| Formula | Symmetry | Case | Theory | Result |
|---|---|---|---|---|
| GeSi2C2Sn | I-4m2 | Bi-on-Sn substitution, 1 of 5 replaced | rSCAN | density of states within about 0.4 eV of the Fermi energy 0.122 states/eV per atom |
| Hf8C3N5 | P-1 | neutral C-on-N antisite (site 3 of 3), 32-atom cell | PBEsol | density of states within about 0.4 eV of the Fermi energy 0.284 states/eV per atom |
| HfAgGa2 | P4/mmm | Pt-on-Ag substitution, dopant: Pt, 25% | PBEsol | density of states within about 0.4 eV of the Fermi energy 0.400 states/eV per atom |
| orthorhombic molybdenum hemicarbide | - | - | LDA | density of states within about 0.4 eV of the Fermi energy 0.557 states/eV per atom |
| NiSi2 | Fm-3m | neutral Ni-on-Si antisite, 24-atom cell | PBEsol | density of states within about 0.4 eV of the Fermi energy 0.327 states/eV per atom |
| A15 Zr3Sn | - | neutral vacant Zr site, calculated in a cell of 32 atoms | PBE | density of states within about 0.4 eV of the Fermi energy 1.198 states/eV per atom |
| LiSr2Ge3 | Pnnm | neutral vacant Ge site (4-fold site), calculated in a cell of 48 atoms | PBEsol | density of states within about 0.4 eV of the Fermi energy 0.288 states/eV per atom |
| TaMoS4 | P-6m2 | As-on-S substitution (next to 3 Ta), doped with 6.25% arsenic and biaxially strained by -1.2% in the (0001) plane | PBE+D3(BJ) | density of states within about 0.4 eV of the Fermi energy 0.366 states/eV per atom |
| TaSiC2 | P6_3mc | P-on-C substitution (next to 4 Ta), 1 of 24 replaced | r2SCAN | density of states within about 0.4 eV of the Fermi energy 0.251 states/eV per atom |
| MoReSn2S8 | Pmm2 | neutral Sn antisite on the S site (next to 1 Mo and 2 Sn), calculated in a cell of 24 atoms | rev-vdW-DF2 | density of states within about 0.4 eV of the Fermi energy 0.343 states/eV per atom |
| Ta2F | Fmmm | S-on-F substitution, 1 of 12 replaced | r2SCAN | density of states within about 0.4 eV of the Fermi energy 0.615 states/eV per atom |
| In2GaTe2Se | P3m1 | Ge-on-Ga substitution, 1 of 4 replaced | r2SCAN | density of states within about 0.4 eV of the Fermi energy 0.391 states/eV per atom |
| Ta4Nb4C5P3 | Cm | - | PBEsol | density of states within about 0.4 eV of the Fermi energy 0.647 states/eV per atom; mixing enthalpy with respect to Pmm2 TaNbP2 and Pmm2 TaNbC2 203.2 meV atom⁻¹ |
| SnGe | Pmma | neutral vacant Sn site, calculated in a cell of 32 atoms | MS2 | density of states within about 0.4 eV of the Fermi energy 0.228 states/eV per atom |
| Ta3NbC4 | I4/mmm | - | PBE | density of states within about 0.4 eV of the Fermi energy 0.327 states/eV per atom |
| La7Ni3 | P63mc | Pd substituting for Ni, 16.7% Pd | PBE | density of states within about 0.4 eV of the Fermi energy 1.194 states/eV per atom |